compound	space group	functional	bulk elastic modulus [GPa]
Al3N2P	P3m1	BEEF-vdW	125